According to transition-state theory on ωB97M-V//r2SCAN+rVV10, the reaction [C11H19O2]* + Ru(EtCp)2 → EtCp* + [C11H19O2]Ru(EtCp)* (Ru(EtCp)2 = bis(ethylcyclopentadienyl)ruthenium) at a full inhibitor layer of 2,2,6,6-tetramethyl-3,5-heptanedione (enol) (bound by Hthd + OH* → C11H19O2* + H2O; 1.4 per nm²), less one molecule per cell, on a-SiO$_2$ with a surface OH coverage of 4.1 per nm² (A = 1.45 nm², P = 10 Pa) (remark: not checked against measurements; from a constrained structure, not a true saddle; one patch of a glass that a learned potential made; the final products' energy is unknown; the slab has a lower form; with estimated vibrations) has a log10 of the net rate per site in s⁻¹ at 150 °C, ignoring competing reactions of -65.5, a log10 of the net rate per site in s⁻¹ at 250 °C, ignoring competing reactions of -53.2 and a log10 of the net rate per site in s⁻¹ at 350 °C, ignoring competing reactions of -44.8. According to transition-state theory on rev-vdW-DF2//r2SCAN+rVV10, the reaction N-H* + MoO2Cl2 → N-MoO2Cl* + HCl at a full inhibitor layer of trichloro(propyl)silane (bound by Si(nPr)Cl3 + H* → SiC3H7Cl2* + HCl; 2.6 per nm²), less one molecule per cell, on amorphous Si3N4 with 4.3 NH2 and 4.3 NH per nm² (1.16 nm² cell, gas at 10 Pa) (remark: not checked against measurements; from a constrained structure, not a true saddle; its edge-sharing tetrahedra may be unusually reactive; one patch of a glass that a learned potential made; the slab has a lower form; with estimated vibrations) has a log10 of the net rate per site in s⁻¹ at 250 °C, ignoring competing reactions of -6.2, a log10 of the net rate per site in s⁻¹ at 400 °C, ignoring competing reactions of -4.9 and a log10 of the net rate per site in s⁻¹ at 550 °C, ignoring competing reactions of -4.0.